1. amorphous Ga-Zn-O with Ga:Zn = 1:5, O atom (bonded to 1 Ga and 3 Zn; 2.68 Å from the defect) at an O vacancy holding two H (charge 0; as two H on metals; the missing O was bonded to 2 Ga and 1 Zn; nearest metals Ga at 1.7 Å, Zn at 1.9 Å, Ga at 2.9 Å, Zn at 3.4 Å and Zn at 3.6 Å): LAK on r2SCAN geometries (remark: such values missed their lab check; a learned potential made the glass; includes a lasting rearrangement of the glass) ¹⁷O QCC (C_Q) 3.98 MHz
2. one Cu atom on free-standing monolayer 1H-MoS2 with two neighbouring S vacancies in the upper face: HSE06+rVV10 on r2SCAN+rVV10 geometries (remark: the same calculation in r2SCAN+rVV10 missed its lab check) E$_b$ at the lowest-energy site, relative to the free atom (positive = bound) 3.08 eV, saddle-point energy for permeation relative to the free atom 0.87 eV, relative energy of the deepest site (zero: adatom on pristine sheet) -1.71 eV, energy of the penetration transition state referenced to the adatom on the pristine sheet 2.24 eV
3. amorphous InGaZnO$_4$, Zn atom (neighbours O at 1.97, 2.05, 2.12 and 2.15 Å; H at 1.70 Å; nearest metal Ga at 2.87 Å; 1.7 Å from the defect) at interstitial H (charge -1; as H on metal; nearest metals Zn at 1.7 Å, Ga at 1.9 Å, In at 3.0 Å, In at 3.3 Å and Zn at 3.4 Å): LAK ΔSCF on r2SCAN geometries (remark: not checked against measurements; a learned potential made the glass; usually not the lowest form at this charge; without the cell's charged background, about 0.2 eV higher per unit of positive charge) Zn 2p XPS binding energy shift vs. the mean over Zn atoms in the defect-free film -0.41 eV
4. H-covered Si(001)-2×1, strained by −3.0% in its plane, reaction Si3H8(g) + H* → SiH3* + Si2H6(g) (exchange with a surface group; the molecule's Si atom gives one of its own H atoms to the leaving group, and takes the surface's) at a surface Si atom, 2.22 nm² cell: transition-state theory on HSE06-D3(BJ)//r2SCAN+rVV10 (remark: not checked against measurements; a higher saddle may lie on the way; a lower path may exist) log10[k(800 °C)/s⁻¹], starting from the adsorbed state 3.9, log10[k(1000 °C)/s⁻¹], starting from the adsorbed state 5.4
5. rhodium aluminide (space group #221): r2SCAN meta-GGA (remark: not checked against measurements) bulk ballistic conductance per unit area along [011] at 300 K 0.412 ×10¹⁵ S/m²
6. Al(CH3)3 adsorbed on Al/Ni-terminated NiAl(110) precovered with 1.2 iPr-amd per nm², 1.64 nm² cell, iPr-amd: N,N'-diisopropylacetamidinate: rev-vdW-DF2 (remark: this method missed its lab check on clean surfaces) adsorption energy E$_{ads}$ (negative = bound) -0.52 eV
7. amorphous In-Ga-O with In:Ga = 1:2, O atom (bonded to 1 In and 2 Ga; to 3 Ga without the defect; 3.57 Å from the defect) at interstitial H (charge -1; as a hydroxyl; nearest metals Ga at 2.5 Å, In at 2.6 Å, Ga at 2.7 Å, In at 2.7 Å and In at 3.5 Å): LAK on r2SCAN geometries (remark: such values missed their lab check; a learned potential made the glass; metals trap two of the electrons, and in HSE06 such forms are almost never as stable as charge +1; includes a lasting rearrangement of the glass) ¹⁷O QCC (C_Q) 4.68 MHz
8. bare W(110), reaction MoO2Cl2 → MoOCl2* + O* (dissociative adsorption), 1.13 nm² cell: RPBE//r2SCAN+rVV10 (remark: r2SCAN+rVV10 missed its lab check on barriers; a barrierless path may exist; a higher saddle may lie on the way; a lower path may exist; a structure isn't fully relaxed; the saddle covers only a later part of the step) E$_a$ (relative to the path's starting point) 0.02 eV, E$_{TS}$ relative to separated reactants -2.75 eV, reverse barrier 0.16 eV
9. amorphous Ga$_2$O$_3$, Ga atom (bonded to 4 O; to 5 O without the defect; 2.23 Å from the defect) at an O vacancy (charge 0; the missing O was bonded to 3 Ga; nearest metals Ga at 1.5 Å, Ga at 1.7 Å, Ga at 2.2 Å, Ga at 3.3 Å and Ga at 3.5 Å): HSE06 on r2SCAN geometries (remark: such values missed their lab check; a learned potential made the glass) ⁷¹Ga C_Q -22.8 MHz
10. monoclinic HfO2 (space group P21/c), vacancy of Hf, charge +1, spin 1/2, about C1 symmetry, nucleus: O with 3 Hf at 2.08 to 2.19 Å and 1 O at 2.19 Å, 2.19 Å from the atom with the most spin: HSE06 hybrid DFT (remark: a lower, rearranged state exists; the state is in doubt) smallest-magnitude principal value of the ¹⁷O hyperfine tensor -7.44 MHz, oxygen-17 hyperfine interaction tensor eigenvalue with the middle absolute value -8.25 MHz, ¹⁷O principal hyperfine coupling constant (largest in magnitude) -154 MHz, core contribution to the ¹⁷O Fermi contact term 41.7 MHz
11. amorphous In-Ga-Zn oxide (In:Ga:Zn = 1:1:2), O atom (bonded to 2 In and 2 Zn; 3.16 Å from the defect) at an O vacancy holding one H (charge +1; as H on metal; the missing O was bonded to 1 In, 1 Ga and 1 Zn; nearest metals Ga at 1.6 Å, In at 2.1 Å, Zn at 2.4 Å, Zn at 3.2 Å and Zn at 3.3 Å): HSE06 on r2SCAN geometries (remark: such values missed their lab check; a learned potential made the glass) ¹⁷O QCC (C_Q) 2.43 MHz
12. Si-O bond breaking by OH⁻(aq) in SiO$_2$ modeled as a Si(OH)$_2$F-OSiH$_3$ cluster, no further explicit waters, etchant at 1 mol/L, associative path: ωB97M-V/SMD//B3LYP-D4 (remark: this method missed its lab check; with so few waters the separated reactants lie too high, so the etchant seems too reactive) Gibbs free energy of activation ΔG‡ at 25 °C for the greatest climb from the reactants or any previously reached minimum 53.4 kJ mol⁻¹, lg(k/s⁻¹) per bond from Eyring theory at 25 °C and c(etchant) = 1 mol/L 3.4